First-principles data

crystal  space group  system  observed  theory  calculated energy gap [eV]
Pt<sub>3</sub>B<sub>2</sub>(10-10) surface  R-3c  3.4 Å thick  -  HSE  0.00
AlB2-type CrB<sub>2</sub>(11-20) surface  -  7.4 Å thick  bulk CrB2 (P6/mmm): band gap = 0 eV (a metal, no gap)  r2SCAN+rVV10  0.00
ordered Mg<sub>0.2</sub>Zn<sub>0.8</sub>Se  I-4  -  -  BEEF-vdW  1.59
KRuPb<sub>2</sub>O<sub>6</sub>  P2<sub>1</sub>/c  -  -  GGA-PBEsol  0.00
PbS<sub>2</sub>(001) surface  Pa-3  10.3 Å thick  -  mBEEF  1.30
VPd(001) surface  P4/nmm  11.9 Å thick  -  r²SCAN  0.00
Mo<sub>4</sub>InGeC<sub>2</sub>(11-20) surface  P-6m2  7.8 Å thick  -  HISS  0.00
BaAuGe(11-20) surface  P-6m2  11.1 Å thick  -  r²SCAN  0.00